tetragonal SrCuBr4 (No. 140) by LDA → density of states within about 0.4 eV of the Fermi energy 0.447 states/eV per atom, largest single-site spin moment (m_max) 0.001 Bohr magnetons
hexagonal Ta5VN6 (No. 174) by r2SCAN (remark: doubtful) → density of states within about 0.4 eV of the Fermi energy 0.139 states/eV per atom
tetragonal Ba2As (No. 139) by GAM → density of states within about 0.4 eV of the Fermi energy 0.627 states/eV per atom
monoclinic Ni3Cu2Pt (No. 12) by AM05 → density of states within about 0.4 eV of the Fermi energy 1.306 states/eV per atom, spin polarisation in the vicinity of the Fermi level -38.76 %, largest single-site spin moment (m_max) 0.494 Bohr magnetons
cubic Au4In7Sb (No. 215) by PBEsol (remark: doubtful) → density of states within about 0.4 eV of the Fermi energy 0.301 states/eV per atom
hexagonal NbAl5 (No. 182) by r2SCAN → density of states within about 0.4 eV of the Fermi energy 0.530 states/eV per atom
trigonal Sr3TiAl2O9 (No. 164), (0001)-plane biaxial strain: +1% by SG4 → density of states within about 0.4 eV of the Fermi energy 0.564 states/eV per atom, strain energy 2.165 meV/atom, direction-averaged in-plane stress σip (positive for tension) 3.255 GPa
monoclinic NbSeS (No. 6) by HSE06+D3(BJ) → density of states within about 0.4 eV of the Fermi energy 0.486 states/eV per atom
orthorhombic Ru2NiPtO8 (No. 71), same cell size and shape as Ru2PdPtO8 by PBEsol (remark: doubtful) → density of states within about 0.4 eV of the Fermi energy 0.571 states/eV per atom, largest single-site spin moment (m_max) 1.163 Bohr magnetons
TiVC (I41md) by r2SCAN+SOC → density of states within about 0.4 eV of the Fermi energy 0.660 states/eV per atom
monoclinic NiPtAs4 (No. 14) by PBEsol → density of states within about 0.4 eV of the Fermi energy 0.210 states/eV per atom, highest Γ-point phonon frequency of the simulation cell 283.3 1/cm, excess enthalpy over a mechanical mixture of Pa-3 PtAs2 and Pa-3 NiAs2 16.32 meV/atom
Ga4As3N (P-43m) by WC → density of states within about 0.4 eV of the Fermi energy 0.172 states/eV per atom